{"formula": "cubic Ca2BrF3", "sg": "Pn-3m", "xc": "PET-MAD-S 1.6 (machine-learned potential)", "remark": "doubtful: the cell and its end members may not have kept one structure", "energy of mixing from CaF2 and CaBr2 in the Fm-3m structure [meV/atom]": 364.8}